With GGA-PBE, we obtain for Si_{B} (site 3 of 3) in B6NSb5 (space group P31m, #157) (substituted fraction x = 1/18) an a of 6.162 Å, a c of 5.901 Å, an average distance from the dopant atom to the nearest neighboring atom of 1.881 Å and a change in average atomic volume of 2.492 %.
Calculations on the (110) surface of 3C-SiC (space group F-43m) (12.4 Å film, hydrogen-capped) with r²SCAN yield an electron affinity χ of 3.07 eV.
Calculations on an atomically thin sheet of Bi2Sb4Se6Te3 (space group C2/m, #12) (2 layers thick) with r²SCAN+D3(BJ) yield an electron affinity χ of 4.63 eV.
With GGA-PBEsol, we obtain for the (010) surface plane of Ge2NiPd (space group Pmc21, #26) (film thickness 18.0 Å) an E_surf of 1.72 J m-2.
With GGA-PBEsol, we obtain for the (010) surface of Pb4SSeTe2 (space group C2/m) (4.4 Å film) an E_surf of 0.26 J m-2.
Calculations on the (001) surface plane of NaO4Re (space group I41/a, #88) (film thickness 11.5 Å) with HSE06@PBE yield an electron affinity χ of 4.05 eV.
With HSE, we obtain for the (010) surface plane of AlIn4P3Sb2 (space group Cm, #8) (film thickness 8.5 Å) a calculated lowest direct bandgap of 1.682 eV.
With rev-vdW-DF2, we obtain for MoTa (space group R-3m, #166) a DOS within ~0.4 eV of E_F of 0.764 states/eV per atom.
Calculations on the (110) surface of CdHgTe2 (space group Pmc21) (8.0 Å film) with HSE yield an electron affinity χ of 3.89 eV.
Calculations on Cd6S5Se (space group P3m1) with GGA-PBEsol yield an a of 4.156 Å and a c of 20.35 Å.
With r²SCAN, we obtain for MnPd2 (space group Pnma, #62) an a of 5.463 Å, a b-axis lattice constant of 4.028 Å and a c of 8.115 Å.
Calculations on the (100) surface plane of Al4PtZn (space group I422, #97) (film thickness 9.2 Å) with GGA-PBE yield a work function of 4.13 eV.